## vanadium nickel silicide (VNiSi) (Imma), on the lattice of NbNiSi
DFT-r2SCAN results
electron-phonon coupling constant λ: 0.528
electron mean free path at 300 K: 2.396 nm

## lanthanum zinc silicide (La3Zn2Si) (Cmmm), on the lattice of La3Zn2Ga
DFT-r2SCAN results
electron-phonon coupling constant λ: 1.057
electron mean free path at 300 K: 2.117 nm

## Ru-Ir-Ni-Al compound Ru2IrNi2Al5 (P4mm), -1.5% uniaxial strain along [100]
DFT-r2SCAN results
electron-phonon coupling constant λ: 0.255
electron mean free path at 300 K: 13.86 nm

## ordered TaGe0.25Si1.75 (Pmm2)
DFT-r2SCAN results
electron-phonon coupling constant λ: 0.300
electron mean free path at 300 K: 13.26 nm

## MnP-type nickel germanide, +3% uniaxial strain along [010], other dimensions held
DFT-PBEsol results
electron-phonon coupling constant λ: 0.206
electron mean free path at 300 K: 13.14 nm

## Hf2CN (Pmma), on the lattice of Nb2CN
DFT-PBEsol results
electron-phonon coupling constant λ: 0.452
electron mean free path at 300 K: 7.726 nm

## LiNiAl2 (Fm-3m)
DFT-r2SCAN results
electron-phonon coupling constant λ: 0.230
electron mean free path at 300 K: 21.84 nm

## Mo-Cu compound MoCu (P21/m), on the lattice of MoAg
DFT-PBEsol results
electron-phonon coupling constant λ: 0.495
electron mean free path at 300 K: 4.861 nm

## Sc-Ag-Cu compound Sc2AgCu (Cmcm)
DFT-r2SCAN results
electron-phonon coupling constant λ: 0.452
electron mean free path at 300 K: 4.295 nm

## vanadium niobium nitride (VNb2N3) (Cm)
DFT-PBEsol results
remark: doubtful
electron-phonon coupling constant λ: 0.103
electron mean free path at 300 K: 18.20 nm

## Ti-Ru-Rh-In compound TiRuRhIn (F-43m)
DFT-r2SCAN results
remark: doubtful
electron-phonon coupling constant λ: 0.044
electron mean free path at 300 K: 54.37 nm

## Ni-Ag-Ga-Al compound NiAgGaAl (F-43m)
DFT-r2SCAN results
electron-phonon coupling constant λ: 0.511
electron mean free path at 300 K: 9.323 nm